Calculated properties

Compound	Case	Theory	Remark	Transition level above valence band of amorphous ZrO2 (+2/0) [eV]
O vacancy decorated with 2 F atoms near the amorphous ZrO₂/amorphous Al₂O₃ interface	depth in a-Al₂O₃ = 0.1 Å, relative to interface 1	HSE06 hybrid DFT	one site in one model; the glass itself may hold the carrier; a nearby site is lower; a lower state of another sort isn't counted; includes a wider rearrangement of the stack; involves a charge at which the stack's own anions bond to each other; its depth differs with its charge; this method missed its lab check	0.89